Compound; Space group; Functional; Result
rhombohedral V3Ru3Si2 (vanadium ruthenium silicide); R3m, no. 160; r2SCAN meta-GGA; "net magnetization 0.12 T; spin polarization P at the Fermi energy -80 %"
monoclinic K3Ce3HgSe8 (potassium cerium mercury selenide); C2/m, no. 12; r2SCAN+rVV10; net spin moment 0.1 μB per atom
orthorhombic Pd-Ag-Au compound PdAg6Au5; Immm, no. 71; r2SCAN meta-GGA; "first-neighbor distance r(Pd–Au) 2.85 Å; NN Ag–Ag separation 2.86 Å; NN Au–Au separation 2.87 Å"
rhombohedral K6NpO6 (potassium neptunium oxide); R-3, no. 148; r2SCAN meta-GGA; mean atomic volume 19 Å3/atom
tetragonal Tl2MnSnTe4 (thallium manganese tin telluride); I-42m, no. 121; r2SCAN+rVV10 shifted to the HSE06 gap; "zero-frequency electronic refractive index 3.43; optical permittivity ε_opt 11.8; index of refraction n for 589 nm light 4.07; long-wavelength Δn 0.217; birefringence at a wavelength of 589 nm 0.240; direct absorption onset at α = 1 μm⁻¹ 1.31 eV"
tetragonal Rb2NiBr4Cl2; I4/mmm, no. 139; r2SCAN+U+rVV10; "mean Rb Bader volume 26.1 Å³; mean Ni Bader volume 9.6 Å³; mean Br Bader volume 32.3 Å³; mean Cl Bader volume 28.8 Å³"
CaLa2Zn8; Immm; r2SCAN meta-GGA; "plasma frequency ω_p 2.86 eV; √⟨v_F²⟩ 3.41 ×10⁵ m/s; product of electrical resistivity ρ and carrier mean free path λ 22.2 ×10⁻¹⁶ Ω m²; ħω_p,min 2.52 eV; ω_p,max 3.14 eV; resistivity scaling figure of merit ρλ for the best axis 18.6 ×10⁻¹⁶ Ω m²"
Ho2S3; Pnma; r2SCAN meta-GGA; enthalpy of formation -2.4 eV atom⁻¹